Computed values

## V_Ga near the interface of pseudomorphic Al$_{0.25}$Ga$_{0.75}$N on GaN(0001), d = 6.2 Å from interface 1 into GaN, (0001) Ga-face of GaN abutting Al$_{0.25}$Ga$_{0.75}$N, NN: 4 N
HSE06 results
remark: one site in one model; this method missed its lab check
trap energy E$_{T}$ − E$_{v}$ in GaN band-edge reference, vertical transition 0 → -1: 1.84 eV
E$_{relax}$ after vertical transition (0 → -1): 0.45 eV
trap energy E$_{T}$ − E$_{v}$ in GaN band-edge reference, vertical transition -1 → 0: 0.92 eV
E$_{relax}$ after vertical transition (-1 → 0): 0.47 eV
ΔQ (0/-1): 1.7 amu^½ Å

## near-interface V_Ga at SiO$_{2}$/GaN(1$\bar{1}$00), in the GaN, 0.6 Å away from interface 2, site bonded to 3 nitrogen and 1 oxygen atoms
HSE06 results
remark: one site in one model; a metastable level; includes a wider rearrangement of the stack; the carrier is trapped on other atoms nearby; not converged with the cell's size; this method missed its lab check; includes rebonding
trap energy E$_{T}$ − E$_{v}$ in GaN band-edge reference, vertical transition +2 → +1: 1.89 eV
E$_{relax}$ after vertical transition (+2 → +1): 1.25 eV
trap energy E$_{T}$ − E$_{v}$ in GaN band-edge reference, vertical transition +1 → +2: -0.17 eV
E$_{relax}$ after vertical transition (+1 → +2): 0.80 eV
ΔQ (+2/+1): 5.2 amu^½ Å

## nitrogen vacancy near the interface of (0001)-oriented GaN with HfO$_{2}$, interface 2: N-polar GaN(000$\bar{1}$) against HfO$_{2}$, site 0.9 Å into GaN with 3 Ga and 1 Hf neighbours
HSE06 results
remark: one site in one model; one charge is only metastable; this method missed its lab check; includes rebonding
trap energy E$_{T}$ − E$_{v}$ in GaN band-edge reference, vertical transition -2 → -3: 4.21 eV
E$_{relax}$ after vertical transition (-2 → -3): 0.83 eV
trap energy E$_{T}$ − E$_{v}$ in GaN band-edge reference, vertical transition -3 → -2: 2.59 eV
E$_{relax}$ after vertical transition (-3 → -2): 0.79 eV
ΔQ (-2/-3): 6.9 amu^½ Å

## an N vacancy near the interface of Si3N4 on GaN(1-100), 1.3 Å into the amorphous Si3N4 from interface 2, at a site bonded to 3 Si
HSE06 results
remark: one site in one model; a metastable level; the defect moves or rebonds away from this site; not converged with the cell's size; this method missed its lab check
trap energy E$_{T}$ − E$_{v}$ in GaN band-edge reference, vertical transition +3 → +2: 3.16 eV
E$_{relax}$ after vertical transition (+3 → +2): 1.20 eV
trap energy E$_{T}$ − E$_{v}$ in GaN band-edge reference, vertical transition +2 → +3: 0.91 eV
E$_{relax}$ after vertical transition (+2 → +3): 1.05 eV
ΔQ (+3/+2): 2.2 amu^½ Å

## interstitial O near the interface of Al2SiO5 on GaN(0001), 1.3 Å into the GaN from interface 2, the N face, (000-1), of GaN against Al2SiO5, bonded to 4 Ga at charge +2, bonded to 3 Ga at charge -2
HSE06 results
remark: one site in one model; a metastable level; includes a wider rearrangement of the stack; this method missed its lab check; includes rebonding
trap energy E$_{T}$ − E$_{v}$ in GaN band-edge reference, vertical transition -1 → 0: 0.26 eV
E$_{relax}$ after vertical transition (-1 → 0): 2.53 eV
ΔQ (0/-1): 8.1 amu^½ Å